With r²SCAN, we obtain for magnesium nitride [P63/mmc] (NM calculation) a ρ of 2.68 g/cm^3 and an E_coh per atom of 3.80 eV atom⁻¹. Experimentally, Mg3N2 (Ia-3) has a cohesive energy of 439.58 kcal/mol, or 3.8124 eV per atom (0 K). Experimentally, Mg3N2 (body-centred cubic, Ia-3) has a density of 2.71 g/cm³.

Calculations on SrGa2GeN4 [Cc] with r²SCAN yield a ρ of 5.68 g/cm^3, an E_compound − E_competing phases of 56 meV/atom and an E_coh per atom of 4.45 eV atom⁻¹.

With r2SCAN+rVV10, we obtain for Ti2VSiP5 [P3m1] a ρ of 3.66 g/cm^3, an E_compound − E_competing phases of 154 meV/atom, an E_coh per atom of 4.85 eV atom⁻¹ and a DOS(EF) of 0.42 per eV per atom.

Calculations on Sr2CoGaO5 [Cc] with r2SCAN+U yield a ρ of 5.28 g/cm^3 and an E_compound − E_competing phases of 3 meV/atom.

Calculations on Sb3Te5 [P21/m] with r2SCAN+rVV10 yield a ρ of 6.22 g/cm^3, an E_compound − E_competing phases of 6 meV/atom and an E_coh per atom of 2.73 eV atom⁻¹.

Calculations on ordered GaSb0.5As1.5 [R3m] with r2SCAN+rVV10 yield a ρ of 5.59 g/cm^3, an E_compound − E_competing phases of 70 meV/atom, an E_coh per atom of 3.23 eV atom⁻¹ and a DOS(EF) of 0.16 per eV per atom.

With r2SCAN+rVV10, we obtain for In2SiTe5 [P-1] (no spin) a ρ of 4.69 g/cm^3 and an E_coh per atom of 3.08 eV atom⁻¹.

Calculations on Bi2MnSnS6 [P21] with r2SCAN+rVV10 yield a ρ of 5.59 g/cm^3, an E_compound − E_competing phases of 42 meV/atom and an E_coh per atom of 3.61 eV atom⁻¹.